HfZr3Sn4O12 (P1) was studied in r²SCAN, where its density equals 6.69 g/cm^3, its formation energy with respect to competing phases equals 48 meV atom⁻¹ and its cohesive energy (E_coh) equals 6.30 eV atom⁻¹.

Within r²SCAN, Sr2C2O (Pnma) is found to have a density of 3.93 g/cm^3, a formation energy with respect to competing phases of 154 meV atom⁻¹ and a cohesive energy (E_coh) of 5.46 eV atom⁻¹.

GaRh3O6 (R3, no. 146) was studied in HSE, where its theoretical smallest direct band-gap energy Eg,dir equals 3.11 eV.

Within r²SCAN, LaYRh2 (Amm2, no. 38) is found to have a density of 8.08 g/cm^3, a formation energy with respect to competing phases of 67 meV atom⁻¹, a cohesive energy (E_coh) of 5.51 eV atom⁻¹ and a D(EF) of 0.26 per eV per atom.